DFT results

- Ga₄Au₃Sr₂Si (P-4m2, #115): r2SCAN crystal density 8.49 g/cc